First-principles data

optPBE-vdW run on Ga1 Rh1 (P2₁3), +2% biaxial strain in (001), no Poisson relaxation finished: strain-induced change in total energy = 11.48 meV per atom, mean biaxial stress (tension positive) = 6.400 GPa
AM05 run on Ta7Pt6 (R-3m) finished: electronic density of states near the Fermi level (within about 0.4 eV) = 0.704 states/eV per atom